Within DFT (r2SCAN), Ca<sub>4</sub>Pb<sub>3</sub>Ti<sub>3</sub>Ta<sub>5</sub>O<sub>24</sub>F<sub>3</sub> (space group P1) is found to have a bulk modulus of 125 GPa.